Simulation summary

Calculations on the aqueous cleavage of the Ge-O bond of Ge(OH)3-OSiH3 (a cluster model of SiGe's oxide) by two HF (3 additional explicit water molecules, 1 M preassociated etchant, associative pathway) with ωB97M-V/SMD//B3LYP-D4 (remark: this method missed its lab check) yield a Gibbs free energy of activation ΔG‡ at 25 °C for the greatest climb from the reactants or any previously reached minimum of 38.9 kJ/mol and a per-bond log10 TST rate (rate in s⁻¹) for 1 M preassociated etchant at T = 25 °C of 6.0.

Calculations on GeCl$_4$ over Ru(0001) partly covered by a (2×2) O adlayer of one-quarter monolayer in hcp threefold hollows (coverage 0.99 per nm², reacted: split into GeCl2 (on O and Ru) and 2 × Cl (on Ru), 2 Ge-Cl bonds opened) with r2SCAN+rVV10 (remark: not checked against measurements; other products may be lower) yield a reactive adsorption energy E$_{ads}$ vs. gas-phase adsorbate (more negative = stronger binding) of -3.42 eV.

Calculations on (P, N) co-doped anatase TiO$_2$ (1 P_Ti + 1 N_O in 8 f.u.) (most stable configuration found, fully relaxed cell, P1 symmetry) with HSE06 on r2SCAN+rVV10 geometries (remark: not checked against measurements) yield a computed band gap E$_g$ of 3.46 eV.

With r2SCAN ΔSCF, we obtain for a Ga atom (neighbours O at 1.84, 1.86 and 1.89 Å; H at 1.53 Å; nearest metal Zn at 2.85 Å; 1.53 Å from the defect) at an O vacancy holding one H (charge -1; as H on metal; the missing O was bonded to 2 In and 1 Ga; nearest metals In at 1.6 Å, In at 2.0 Å, In at 2.9 Å, In at 3.5 Å and Ga at 3.5 Å) in reduced-density amorphous InGaZnO$_4$ (ρ = 5.24 g cm⁻³) (remark: not checked against measurements; a learned potential made the glass; metals trap two of the electrons, and in HSE06 such forms are almost never as stable as charge +1; without the cell's charged background, about 0.2 eV higher per unit of positive charge) a Ga 2p core-level binding energy shift relative to the Ga average in the defect-free film of 0.30 eV.

With PBEsol + a Boltzmann-Landauer line model, we obtain for a polycrystalline CsCl-type RuAl interconnect line with a 0.5 nm nonconducting liner (trench twice as deep as wide, 295 K, diffuse walls, grains as long as the conductor is wide) (remark: not checked against measurements; some of the line model's inputs missed their lab checks; the grain boundaries' resistance may not be converged; a grain boundary is taken without spin, though a magnetic state lies lower; another form of a grain boundary would change it) a unit-length resistance of the line at a trench width of 8 nm of 2980 Ω/μm, a unit-length resistance of the line at a trench width of 10 nm of 1510 Ω/μm, a unit-length resistance of the line at a trench width of 15 nm of 468 Ω/μm, a unit-length resistance of the line at a trench width of 20 nm of 212 Ω/μm and a unit-length resistance of the line at a trench width of 50 nm of 20.7 Ω/μm.

Calculations on one impact of a neutral 14.3 eV Xe atom on bare Pt(111) (incident at 45° from the normal, on a line that passes 0.70 Å from Pt at the top and 1.57 Å from Pt at the top, slab at 0 K, depths below the host's highest atom, negative above it) with r2SCAN molecular dynamics (remark: one trajectory, not a mean) yield a ΔE$_{pot}$ at 296.1 fs of 4.50 eV.

With DFT (r2SCAN), we obtain for an O atom (bonded to 1 Ga and 2 Zn; to 1 Ga and 3 Zn without the defect; 2.66 Å from the defect) at interstitial H (charge +1; as a hydroxyl; nearest metals Ga at 2.4 Å, Ga at 2.6 Å, Zn at 2.6 Å, Zn at 2.6 Å and Zn at 2.6 Å) in amorphous gallium-zinc oxide (1:1 Ga:Zn) (remark: such values missed their lab check; a learned potential made the glass; includes a lasting rearrangement of the glass) a ¹⁷O QCC (C_Q) of 5.02 MHz and an asymmetry parameter η of the electric field gradient tensor of 0.30.

Calculations on Hf$_{0.5}$Zr$_{0.5}$O$_2$ in the orthorhombic Pbcn structure (film constrained in plane to the (001) net of the polar phase, biaxially strained by 0%, own lowest-energy orientation, alloy modeled by one Hf$_{16}$Zr$_{16}$O$_{64}$ SQS) with DFT (r2SCAN) (remark: not checked against measurements) yield a relative energy (polar Pca2_1 film = 0) of 62.8 meV per formula unit.

Calculations on interstitial H atom in the vicinity of the a-SiO$_2$/a-InGaZnO$_4$ interface (amorphous SiO$_2$ layer, 5.7 Å away from interface 1, bonded to 1 oxygen when the charge is +1 and to 1 silicon when it is -1) with DFT (r2SCAN) (remark: one site in one model; includes a wider rearrangement of the stack; its depth differs with its charge; the same calculation in HSE06 missed its lab check) yield an effective correlation energy U_eff at charge state 0 of -2.38 eV.

Calculations on Ru impurity in trigonal V$_2$N (space group P$\bar{3}$1m) (chemical potentials bounded by the elemental phases or spontaneous vacancy formation, competing compounds not considered) with PBEsol on r2SCAN geometries (remark: the same calculation in r2SCAN missed its lab check; this route is in doubt) yield an equilibrium activation energy Q for diffusion via V vacancies in the V-rich limit, measured from its lowest-energy site of 5.38 eV and an equilibrium activation energy for diffusion by the V vacancy mechanism, relative to its most stable site (N-rich limit) of 3.69 eV.

With r2SCAN on HSE06 geometries, we obtain for interstitial C next to interstitial O in 4H-SiC (space group P63mc) (4H polytype, charge +1, spin 1/2, about Cs symmetry, nucleus: C with 1 C at 1.44 Å and 3 Si at 1.85 to 1.92 Å, 1.44 Å from the atom with the most spin) (remark: in a test radical the isotropic part was over 25% off the all-electron value) a carbon-13 contact hyperfine coupling of -7.45 MHz and a ¹³C anisotropic hyperfine parameter b (A∥ = a + 2b) of 6.83 MHz.

With DFT (PBEsol), we obtain for orthorhombic Y$_3$Rh$_3$Ga$_8$ (space group Immm) (crystal structure from r²SCAN, cell edges a, b, c in order of increasing length) an areal ballistic conductance for transport normal to the (111) plane of 0.385 ×10¹⁵ S/m².

With HSE06 on r2SCAN geometries, we obtain for an In atom (bonded to 6 O at 2.06 to 2.45 Å) in In$_2$O$_3$ in the amorphous phase (no defects, quench #2) (remark: such values missed their lab check, which had only other elements; a learned potential made the glass) a ¹¹⁵In quadrupolar coupling constant C_Q of -285 MHz.

Calculations on a free-standing ZrO$_2$ slab (parent phase: cubic Fm-3m, orientation: (111), cation layers: 5) (4 H$_2$O(ads) per side per cell, cell area 45 Å²) with LDA on r2SCAN+rVV10 geometries (remark: not checked against measurements; the film left that phase as it relaxed, and what it became depends on the search; sensitive to the arrangement of H) yield an absolute value of the vacuum-level discontinuity across the film of 0.00 eV.

Calculations on the aqueous conversion of [TeO(C6H4O2)(OH)3]⁻ (octahedral, singlet, ligand bound by 2 phenolic O) to [TeO(C6H5O2)(OH)4]⁻ (octahedral, singlet, ligand bound by 1 phenolic O, protonated at phenolic O) (balanced by liquid water; ligand, in any protonation state: catecholate) with PBE0-D3(BJ)/SMD//B3LYP-D4 with no outer waters (remark: not checked against measurements) yield a change in standard Gibbs free energy at 25 °C of 24.6 kJ/mol.

Calculations on the reaction Ta((CH3)3CN)(N(CH3)2)2(NH)* → Ta((CH3)3CN)(N(CH3)2)2N* + H* on N-terminated ε-TaN(10-11) with rev-vdW-DF2 yield a N–H distance in the transition state, breaking bond of 1.44 Å, a ν‡ (magnitude of the imaginary frequency, fixed slab) of 1384 1/cm, a Q$_{ads}$^TS (Bader, net) of -1.20 e and a ZPVE correction to the forward barrier height of -0.16 eV.